Ni9Ga3B2C (P-3m1) / PET-OMat-S (machine-learned potential) (remark: doubtful: the cell and its end members may not have kept one structure) / energy of mixing from Ni3GaC and Ni3GaB in the Pm-3m structure 0.960 meV/atom